Computed values

formula & symmetry & functional & volume [Å³/atom] \\
\hline
ZrSn$_2$S$_6$ & P$\bar{3}$1m & r²SCAN+rVV10 & 23.4 \\